Simulation summary

compound & system & functional & remark & core-level Si 2p binding-energy shift (relative to the mean line inside the 4H-SiC without the defect) [eV] \\
\hline
nitrided SiO$_2$ on the (11-20) face of 4H-SiC & Si atom (bonded to 4 O at 1.60 to 1.64 Å; 5.2 Å from the defect's centre; 3.5 Å into the amorphous SiO2 from the interface) at interstitial H (charge +1; at the interface) in a stack & r2SCAN ΔSCF on HSE06 geometries & atoms' shifts narrowly missed their lab check; one small model of the interface; the frozen core made Si's shifts 12% too large in test molecules; includes this model's interface dipole & 3.31 \\